Calculated properties

At the r2SCAN level, Ga vacancy near the pseudomorphic Al0.25Ga0.75N/GaN(0001) interface (d = 1.0 Å from interface 1 into GaN, (0001) Ga-face of GaN abutting Al0.25Ga0.75N, NN: 4 N) (remark: one site in one model; shallow levels aren't counted; the defect moves or rebonds away from this site) shows a most stable defect charge state with the Fermi energy at the valence-band maximum of GaN of 3 e and a stable defect charge state at EF = EC of GaN of -3 e.
According to G0W0@ωB97X-D3(BJ)//ωB97X-D3(BJ), gaseous Ni(CO)2 (name: dicarbonylnickel) (remark: not checked against measurements) has an ionization energy of occupied level 1, counted from the highest, degenerate levels grouped of 7.8 eV, an ionization energy of occupied level 2, counted from the highest, degenerate levels grouped of 7.8 eV, an ionization energy of occupied level 3, counted from the highest, degenerate levels grouped of 8.2 eV, an ionization energy of occupied level 4, counted from the highest, degenerate levels grouped of 8.4 eV, an ionization energy of occupied level 5, counted from the highest, degenerate levels grouped of 14.8 eV and an ionization energy of occupied level 6, counted from the highest, degenerate levels grouped of 16.1 eV.
At the PBEsol on r2SCAN+rVV10 geometries level, a shorted capacitor of tetragonal (P4mm) PbTiO3 (001) on SrO-ended SrRuO3(001) and under Ir(001) (thickness 17 cation planes, TiO2 ending, SrRuO3 (cubic perovskite) and Ir (fcc) strained to fit the film, abrupt monodomain, downward polarization reached by spontaneous reversal of an initially upward one) (remark: not checked against measurements; carriers spilled into the film in r2SCAN+rVV10, so barriers and fields reflect a pinned band edge, not the interface) shows a normal component of the electric field within the film (negative if directed against the polarisation) of -1.9 MV/cm.
At the r2SCAN+rVV10//rev-vdW-DF2 level, the reaction CH2OH* → CHOH* + H* on Mo/Si-terminated tetragonal MoSi2(110) (remark: the same calculation in rev-vdW-DF2 missed its lab check) shows an Ea from the adsorbed reactant of 0.80 eV.
According to r2SCAN+rVV10, the previously adsorbate-free (10-10) face of GaN loaded with 1.0 HBr per square nanometer (0.99 nm² surface cell) has an average Bader charge on added H atoms coordinated to 1 N of 0.38 e and an average H–N distance for added H with 1 bonded N neighbours of 1.021 Å.
At the r2SCAN molecular dynamics level, one impact of a neutral 25 eV O atom on MoS2 (monolayer) (normal incidence, impact line 1.44 Å from one top S atom and 1.89 Å from another top S atom, slab at 0 K) (remark: not checked against measurements; one trajectory, not a mean) shows a number of unhealed bond breaks in the slab of 0.00.
According to r2SCAN on HSE06 geometries, a vanadium atom occupying a B lattice site in c-BN (charge -1, spin 3/2, about C3v symmetry, nucleus: V with 4 N at 1.85 to 1.86 Å, part of the defect and with the most spin) (remark: not checked against measurements) has a CQ(⁵¹V) of 8.49 MHz.
At the HSE06 level, a P–As defect pair (P_Ge–As_Ge) in diamond-cubic Ge in Fd-3m, cubic (net spin moment: 1 μB for charge +1, 0 μB for charge 0, metastable defect configuration for charge 0) (remark: the pair isn't bound at some charges) shows a configuration coordinate displacement ΔQ for the +1/0 transition of 2.52 amu^½ Å and a largest single-atom relaxation between charge states +1 and 0 of 0.25 Å.
At the DD-r2SCAN level, a Ru atom occupying a Cd lattice site (Ru_Cd) in zinc-blende CdTe in F-43m, cubic (net spin moment: 3 μB for charge +1, 4 μB for charge 0, metastable defect configuration for charge +1) (remark: a lower electronic state was found) shows a configuration coordinate displacement ΔQ for the +1/0 transition of 5.45 amu^½ Å and a largest single-atom relaxation between charge states +1 and 0 of 0.16 Å.
According to r2SCAN, Ag diffusion along the Σ3 (111)[1-10] symmetric tilt grain boundary in bcc Mo (remark: this method missed its lab check) has a segregation energy relative to the most stable site in bulk Mo (negative = favourable) of -1.31 eV.
At the transition-state theory with Eckart tunneling on ωB97M-V//ωB97X-D3(BJ) level, the gas-phase protolysis HfI4 + CH3SH → Hf(CH3S)I3 + HI (remark: this method missed its lab check on rates) shows a log10 k_HPL at 100 °C (k in cm³/molecule/s) of -23.3, a log10 k_HPL at 200 °C (k in cm³/molecule/s) of -21.3, a log10 k_HPL at 300 °C (k in cm³/molecule/s) of -19.9 and a log10 k_HPL at 400 °C (k in cm³/molecule/s) of -18.9.
At the finite-field PBEsol level, those unreacted N-H bonds that were held in place (11 per cell) around the step N-H* + Hf(NEtMe)4 → N-Hf(NEtMe)3* + HNEtMe on AlN(10-10) passivated with one NH2 group on every outermost Al and one H atom on every outermost N (cell area 0.9 nm²) (remark: not checked against measurements; each bond is taken as a local mode) shows a sum of the infrared intensities of their stretching vibrations before the step, for light polarized along the surface normal of 118 km/mol.
At the PBEsol level, t-phase Hf0.5Zr0.5O2 (P42/nmc) with 12.5% Y (cation-site basis) and 3.12% compensating O vacancies (O-site basis) (film constrained in plane to the (001) net of the polar phase, biaxially strained by +2%, own lowest-energy orientation, alloy modeled by one Hf14Zr14Y4O62 SQS) (remark: the same calculation in r2SCAN+rVV10 missed its lab check; the tetragonal cell is distorted, and is tetragonal only on average) shows a ΔE vs. polar Pca21 film of 12.0 meV per formula unit.
At the harmonic transition-state theory on rev-vdW-DF2 level, the reaction AlI3* → AlI2* + I* on Al-terminated γ-TiAl(110) precovered with 3.7 CH3CH(CH3)O per nm² (1.37 nm² cell) (remark: this method missed its lab check on clean surfaces' barriers; the saddle has no imaginary mode on a rigid slab; the layer rearranges into a higher form than its reference, and a lower one may exist; the search may have missed a lower arrangement of the layer; the barrier may be too low, as DFT didn't follow the whole path; any barrier to entering the layer is left out; an earlier saddle may be higher; may be too fast, as any rise to the separated fragments isn't counted) shows a log10 of the reactive sticking probability at 300 °C, assuming no blocking by the layer of -1.1.
At the r2SCAN level, interstitial H in amorphous In-Mg oxide (In:Mg = 5:1) (mean over sites) (remark: a learned potential made the glass; not checked against measurements; the RPA puts such levels lower in energy) shows a charge transition level ε(+1/-1) below the CBM with the -1 state restricted to the hydride of -1.39 eV.
According to r2SCAN-D4//ωB97X-D3(BJ), the gas-phase formation of SnH3(CH3) and SiH3CH3 from SnH2(CH3)2 and SiH4 via ligand exchange (remark: not checked against measurements) has a ΔH_rxn at 298 K of -19.5 kJ mol⁻¹.